Ir (111), bare, bis(cyclopentadienyl)ruthenium adsorbed, 1.02 nm² surface unit cell, gas-phase pressure of 10 Pa / transition-state theory on rev-vdW-DF2//r2SCAN+rVV10 (remark: this method missed its lab check on desorption; crowded by its periodic images; the adsorbed molecule has a nearly broken bond) / lg θ_eq for molecular adsorption at 250 °C, with no reactions considered 0.0